Calculated properties

With r2SCAN on HSE06 geometries, we obtain for an Ag atom occupying a Si lattice site (Ag_Si) in β-silicon nitride [#176] (charge -1, spin 1, about Cs symmetry, nucleus: Si with 4 N at 1.69 to 1.74 Å, 3.19 Å from the atom with the most spin, mean of 2 alike) a net spin within the atom's Voronoi cell of 0.008 electrons.
With HSE06 + transition-state theory with r2SCAN prefactors, we obtain for H interstitial in an amorphous In-Mg mixed oxide (In:Mg = 5:1 by moles of metal) (mean over sites) (remark: a learned potential made the glass; not checked against measurements) a log10 k_hop(100 °C) in s⁻¹, minimum-Ea H⁺ transfer to a neighbouring O, defect charge +1 of 5.8 and a log10 k_hop(250 °C) in s⁻¹, minimum-Ea H⁺ transfer to a neighbouring O, defect charge +1 of 7.8.
Calculations on an unsupported 1.69-nm-thick nanosheet with (111) faces, made of hafnium nitride [#225] (13 atomic layers, both faces Hf-terminated, 300 K, current along [1-21]) with PBEsol + non-self-consistent spin-orbit coupling on rescaled r2SCAN geometries (remark: not checked against measurements; functionals differ widely on its moments) yield a ballistic conductance per unit width G/W of 17.0 G₀/nm, a ballistic conductance normalised to cross-sectional area of 0.784 ×10¹⁵ S/m², a ballistic conductance per unit area relative to bulk of 0.679 and a conductivity normalised by its bulk value at the same constant τ of 0.307.
With RPBE on r2SCAN geometries, we obtain for one impact of a neutral 35 eV Ar atom on clean (100) surface of silicon with buckled dimers in a p(2×2) arrangement (incident along the normal, aimed at a point 0.1 Å from the highest Si atom, on a line that passes 0.10 Å from Si at the top and 1.82 Å from Si 1.4 Å below the top, slab at 0 K) (remark: not checked against measurements; the slab is thin for this impact; not converged with the k-mesh; one trajectory, not a mean) an energy of the relaxed post-impact slab and all outgoing species at rest, relative to the initial slab plus the isolated projectile of 5.47 eV.
Calculations on an O atom (bonded to 3 Hf at 2.03 to 2.16 Å; 2.5 Å from the defect's centre; 3.4 Å into the amorphous HfO2 from the SiO2/HfO2 interface nearest the channel's upper face) at an O vacancy (charge 0; 2.7 Å into the amorphous HfO2 from the SiO2/HfO2 interface nearest the channel's upper face) in a stack of HfO2/SiO2/(001) Si heterostructure with HSE06 ΔSCF (remark: atoms' shifts narrowly missed their lab check; one small model of the interface) yield an O 1s core-level shift relative to the same atom in the defect-free structure of -0.01 eV.
Calculations on a N atom occupying an O lattice site paired with a Ge atom occupying an Y lattice site (N_O–Ge_Y) in bixbyite yttrium oxide (charge -1, spin 1/2, on the Y site with 6 O at a mean 2.28 Å, about C1 symmetry, nucleus: Ge with 1 N at 1.82 Å and 2 O at 1.91 to 1.95 Å, part of the defect and with the most spin) with HSE06 (remark: this charge is never the stable one; the isotropic part lacks core polarization) yield a ⁷³Ge isotropic HF parameter a of -687 MHz and an anisotropic ⁷³Ge hyperfine coupling constant b (A∥ = a + 2b) of -18.6 MHz.
Calculations on Li diffusion via vacancies in Ni2Al3 [#164] (on Al's site, paired with a vacancy of Al) with RPBE on r2SCAN geometries (remark: not checked against measurements; an upper bound; activation energies built on it missed their lab check) yield an in-plane migration barrier, (001) plane of 0.79 eV, an upper limit on the migration energy for diffusion in all three dimensions of 1.05 eV and a maximum saddle-point energy of the dopant-moving jumps, with the lowest dopant–vacancy pair as zero of 0.22 eV.
With r2SCAN+rVV10//rev-vdW-DF2, we obtain for H2O2 adsorbed on Rh(111) precovered with 2.5 Me-amd per nm² (1.57 nm² cell, Me-amd: N,N'-dimethylacetamidinate) (remark: the same calculation in rev-vdW-DF2 missed its lab check on clean surfaces; the slab's lower magnetic state isn't used) an adsorption energy E_ads (negative = bound) of -0.97 eV.
Calculations on an ordered monolayer of the amine C8H19N (R-NH2 → RNH2*, R = octyl) on bare ZnO(10-10) in the wurtzite structure (2.98 molecules per nm², 1 per cell) with rev-vdW-DF2 yield a number of gauche torsions along the tails, Ng of 0 per cell, an average number of bonds to the surface of 1 per molecule and an adsorbate nitrogen to surface zinc bond length of 2.06 Å.
Calculations on a Fe atom occupying a Bi lattice site (Fe_Bi) in rhombohedral bismuth telluride [#166] with r2SCAN+rVV10 with HSE06 band edges (remark: not converged with the cell's size; this method missed its lab check on levels) yield a no-phonon line energy for electron trapping by the defect in charge state 0 of 0.44 eV, an E_rel (e⁻ capture at q = 0) of 0.18 eV, a mean energy of the phonons coupled to electron capture by a center of charge 0 of 10 meV, a Huang–Rhys factor (lower bound) for electron capture in the 0 charge state of 18.1, a classical NMP barrier (e⁻ capture, initial charge state 0) of 0.09 eV and an emission linewidth at 300 K for electron capture by the 0 charge state of 0.23 eV.
With B3LYP-D4/C-PCM, we obtain for the aqueous cleavage of the Ge-Ge bond of Ge(OH)2-Ge on an edge of a ten-atom cage cut from germanium and capped with H, as on a (100) face (a cluster model of germanium) by OH⁻ (3 further explicit waters, etchant at 1 mol/L, associative path) (remark: this method missed its lab check; ωB97M-V's barriers for Ge and SiGe are far above those from measured etch rates) a Gibbs free energy rise ΔG (25 °C, between the two barrier-defining points of ωB97M-V) of 87.7 kJ/mol.
Calculations on Si on In's site next to a vacancy of P in zinc-blende InP [F-43m] (in its lowest form at each charge) with r2SCAN (remark: the pair may not be bound) yield a (2+/+) defect level above the top of the valence band of 0.28 eV, a pressure coefficient of the (+2/+1) transition level relative to the valence band maximum of -118 meV/GPa and a rate of change with pressure of EC − ET for the (+2/+1) level of 204 meV/GPa.
Calculations on an Y atom occupying a Zr lattice site paired with a F atom occupying an O lattice site (Y_Zr–F_O) in monoclinic zirconia (charge -1, spin 1/2, on the O site with 3 Zr at a mean 2.09 Å, about C1 symmetry, nucleus: Zr with 7 O at 2.06 to 2.25 Å, 3.4 Å from the atom with the most spin) with r2SCAN on HSE06 geometries (remark: hardly checked against measurements for such a metal; much of the isotropic part may be the PAW potential's error; the isotropic part is numerically unsure by about 3 MHz; the orbital term is left out, and may be large; the isotropic part lacks core polarization; in a test radical the isotropic part was over 25% off the all-electron value) yield an isotropic hyperfine parameter a for zirconium-91 of -1.65 MHz.
With r2SCAN+rVV10, we obtain for EtOH adsorbed on bare rutile GeO2(110) (coverage 0.93 per nm², intact) a shortest O-Ge bond length between adsorbate and surface of 1.98 Å, a shortest O-H···O hydrogen bond length, from the adsorbate's H to the acceptor of 1.70 Å, a largest adsorption-induced change in O-H bond length of 0.050 Å and a largest adsorption-induced change in C-O bond length of 0.039 Å.
Calculations on polar orthorhombic (Pca21) HfO2 with Ho on 18.8% of the cation sites and compensating vacancies on 4.69% of the O sites (stress-free, one quasi-random Hf26Ho6O61 cell) with r2SCAN+rVV10 (remark: the polar phase is strongly distorted) yield a Born effective charge Z* of Ho (average) of 3.94 e, a Born effective charge Z* of Hf (average) of 5.12 e and a Born effective charge Z* of O (average) of -2.57 e.
Calculations on a β-Ga2O3 film (C2/m phase, (001) orientation, free-standing, 6 cation layers) (indexed on a 12.2 × 3.0 × 5.8 Å cell, at -2% biaxial strain, bare) with r2SCAN+rVV10 (remark: not checked against measurements) yield a surface stress f along the 2.98 Å cell axis (f > 0 for tension) of 0.94 N/m and a surface stress perpendicular to the 2.98 Å cell edge (tensile positive) of 2.86 N/m.